First-principles data

We ran HSE06+D3 on C16H28N2O2Zn (C2) and found that its theoretical smallest valence-to-conduction band gap at the same k-point is 3.959 eV.